According to r2SCAN, one hydrogen atom captured by a single vacancy in platinum (space group Fm-3m) (H next to 3 Pt) (remark: run without spin, though r2SCAN would give the crystal moments) has a vacancy trapping energy of interstitial hydrogen neglecting zero-point energy (positive when trapping is favorable) of 0.54 eV and an Eb of interstitial H to the vacancy (with ZPE, Eb > 0 for attraction) of 0.55 eV. According to rev-vdW-DF2//r2SCAN+rVV10, the reaction HCl(g) → Cl(surface) + 1/2 H2(g) on Cl-covered Ni(111) at a coverage of 1.6 Cl atoms/nm², starting from the clean surface (0.62 nm² cell) (remark: r2SCAN+rVV10 missed its lab check) has an integral reaction energy at this coverage, averaged from zero coverage of -1.33 eV. At the rev-vdW-DF2 level, an ordered monolayer of the thiol C12H26S (R-SH → RS* + ½ H2, R = dodecyl) on Ru(0001) (clean surface) (4.54 molecules per nm², 2 per cell) (remark: this kind of calculation missed its lab check) shows a monolayer thickness (top atom of the uncoated surface to top atom of the molecules, excluding H) of 14.0 Å. According to transition-state theory on ωB97M-V//r2SCAN+rVV10, CF3COOH adsorbed on amorphous Al2O3 with 7.2 OH per nm² (1.11 nm² cell) (remark: not checked against measurements; one patch of a glass that a learned potential made; the slab has a lower form) has a molecular desorption activation energy from the local Arrhenius slope at 250 °C of 1.25 eV, a base-10 logarithm of the rate constant for desorption of the intact molecule in s⁻¹ at 150 °C of 3.3, a base-10 logarithm of the rate constant for desorption of the intact molecule in s⁻¹ at 250 °C of 6.2, a base-10 logarithm of the rate constant for desorption of the intact molecule in s⁻¹ at 350 °C of 8.1 and a base-10 logarithm of the rate constant for desorption of the intact molecule in s⁻¹ at 450 °C of 9.5. At the LAK with a full core hole on r2SCAN geometries level, an O atom (neighbours Zn at 1.95 Å (which has 4 O), In at 2.01 Å (4 O), In at 2.09 Å (5 O)) in amorphous InGaZnO4 quenched at 3 K/ps (defect-free, quenched sample 2, 1 eV broadening, energy scale calibrated to ZnO's measured peak) (remark: such values missed their lab check; a learned potential made the glass) shows an oxygen K-edge XAS onset (0.25 Mb cross-section threshold) of 530.91 eV, an absorption-weighted mean photon energy ⟨E⟩ at the O K edge from 528 to 548 eV of 538.13 eV, an oxygen K-edge absorption peak energy (1st of 2 peaks) of 532.5 eV and a photon energy of O K-edge absorption peak 2 of 2 of 538.3 eV. At the PBE0-D3(BJ)//ωB97X-D3(BJ) level, the electron-impact fragmentation of RuOI2 gas into the cation RuI2⁺ and the atomic anion O⁻ (remark: not checked against measurements; a ground state's spin is unsure) shows a thermochemical reaction threshold ΔE(0 K) of 11.59 eV. At the PBEsol + harmonic transition-state theory on rescaled r2SCAN geometries and vibrations level, interstitial chlorine diffusion in rhodium (space group Fm-3m) (remark: not checked against measurements; the small cell strains the interstitial, raising its energy; the small cell strains the saddle, raising its energy; most of the impurity would be trapped at vacancies, so a measured diffusivity would be lower) shows a log₁₀[D(100 °C)/(m² s⁻¹)] of -26.5, a log₁₀[D(400 °C)/(m² s⁻¹)] of -17.5, a log₁₀[D(800 °C)/(m² s⁻¹)] of -13.3, a diffusion Ea (local Arrhenius slope, 400 °C) of 1.50 eV and a base-10 logarithm of the Arrhenius prefactor for diffusion in m²/s at 400 °C of -6.2. At the ωB97M-V without VV10//ωB97X-D3(BJ) level, gaseous PO2Cl (name: chlorodioxophosphorus) shows a μ_tot of 2.26 D.